First-principles data

compound, case, functional, net magnetic moment μ [Bohr magnetons per atom]
nickel, "(11-20)-oriented film, approx. thickness 8 Å, Pd instead of the outermost Ni", PBE, 0.59
CoPdNi, "(11-20) film, about 8 Å thick, with Pt for the outermost Pd", PBEsol, 0.99